DFT results

When La substituting for Hf neighboring In substituting for Hf in monoclinic hafnium oxide (charge -1, spin 1/2, about C1 symmetry, nucleus: O with 3 Hf at 2.05 to 2.13 Å, 2.74 Å from the atom with the most spin) is calculated with PBEsol on HSE06 geometries (remark: this charge is never the stable one), the a<sub>iso</sub>(¹⁷O) is -3.10 MHz, the anisotropic ¹⁷O hyperfine coupling constant b (A∥ = a + 2b) is -4.93 MHz, the ¹⁷O C<sub>Q</sub> is 0.54 MHz and the Voronoi spin population of the atom is 0.030 electrons.
We ran r²SCAN on HSE06 geometries on an O monovacancy neighboring Hf substituting for Al in α-alumina (R-3c) (charge 0, spin 1/2, about C1 symmetry, nucleus: O with 4 Al at 1.86 to 2.02 Å, 3.01 Å from the atom with the most spin) (remark: in a test radical the isotropic part was over 25% off the all-electron value) and found that its a<sub>iso</sub>(¹⁷O) is -32.9 MHz and its anisotropic ¹⁷O hyperfine coupling constant b (A∥ = a + 2b) is -3.96 MHz.